DFT results

Si7Ge in R3
functional: r²SCAN
enthalpy of formation: 0.19 eV per atom

orthorhombic SiO₂ in Pna2₁
functional: GGA-PBEsol
enthalpy of formation: -2.88 eV per atom
experiment: SiO2 (alpha quartz, P3121): formation enthalpy = -910.94 kJ/mol

Pt₂SnS₂Te₃Se, 2D sheet
functional: r²SCAN
enthalpy of formation: -0.38 eV per atom

monoclinic MoW₃S₆Se₂ in Cm
functional: SevenNet-l3i5+D3(BJ) (machine-learned potential)
enthalpy of formation: -0.88 eV per atom

Sb2Te3 in Pnma, sheet, 1 layer
functional: PBE+D3(BJ)
enthalpy of formation: 0.05 eV per atom

monoclinic TiGe₂O₆ in C2/c
functional: revTPSS
enthalpy of formation: -2.10 eV per atom

Si2CGe in R3m
functional: PBE+D3
remark: doubtful: it includes the strain energy of another functional's geometry
enthalpy of formation: 0.38 eV per atom

monoclinic AlGa₂In₂P₅ in Cm
functional: SevenNet-l3i5 (machine-learned potential)
enthalpy of formation: -0.38 eV per atom

TlBiF4 in P-421m
functional: GGA-PBEsol
remark: doubtful: it includes the strain energy of another functional's geometry
enthalpy of formation: -2.13 eV per atom

orthorhombic Sb₂Se₃ in Pnma
functional: PBE+D3(BJ)
enthalpy of formation: -0.27 eV per atom
experiment: formation enthalpy = -127.6 kJ/mol (orthorhombic, 298 K)

tetragonal NiPtGeSi in P4mm
functional: optB88-vdW
remark: doubtful: it includes the strain energy of another functional's geometry
enthalpy of formation: -0.27 eV per atom

orthorhombic SnSi₄Ge₂C₃ in Imm2
functional: LDA
remark: doubtful: it includes the strain energy of another functional's geometry
enthalpy of formation: 0.34 eV per atom

rhombohedral Zn₈Hg₂SeS₅Te₄ in R3m
functional: r2SCAN+SOC
remark: doubtful: it includes the strain energy of another functional's geometry
enthalpy of formation: -0.56 eV per atom

triclinic AlScBr₅Cl in P1
functional: MS2
remark: doubtful: it includes the strain energy of another functional's geometry
enthalpy of formation: -1.54 eV per atom

orthorhombic Ta₂O₅ in Cmmm
functional: r²SCAN
remark: doubtful: it includes the strain energy of another functional's geometry
enthalpy of formation: -3.10 eV per atom
experiment: Ta2O5 (β, orthorhombic): formation enthalpy = -2045.3 kJ/mol

HfTiSi2 in Pmn21
functional: MACE-MPA-0 (machine-learned potential)
enthalpy of formation: -0.79 eV per atom